PET-OMat-S (machine-learned potential) predicts that Ga2SSe2 (space group Imm2) has a compression modulus of 25 GPa.
EAM (force field) predicts that NiMo₂ (space group I4/mcm) has a compression modulus of 248 GPa.
DFT (PBEsol) predicts that Mg₄SSe₂Te (space group R3m) has a compression modulus of 46 GPa.
SevenNet-l3i5 (machine-learned potential) predicts that Ba4Zr3PbO12 (space group Im-3m) has a compression modulus of 143 GPa.
MACE-MPA-0 (machine-learned potential) predicts that Au₂SiS₃ (space group Cmc2₁) has a compression modulus of 14 GPa.
DFT (PBEsol) predicts that CsRbNa2S2 (space group P4mm) has a compression modulus of 24 GPa.
DFT (PBEsol) predicts that Y₂ScN₃ (space group Immm) has a compression modulus of 181 GPa.
DFT (PBEsol) predicts that lithium potassium sulfate (space group F4̄3m) has a compression modulus of 42 GPa.
optB88-vdW predicts that Zr2Rh2AsP (space group P-4m2) has a compression modulus of 152 GPa.
MACE-MPA-0 (machine-learned potential) predicts that Sc₄As₃Te (space group Cmmm) has a compression modulus of 77 GPa.
SevenNet-l3i5 (machine-learned potential) gives Mo₃Ta₂C₂N₃ (space group P3m1) a compression modulus of 290 GPa.
DFT (PBEsol) gives Al₄Pt₂Co (space group R3̄m) a compression modulus of 171 GPa.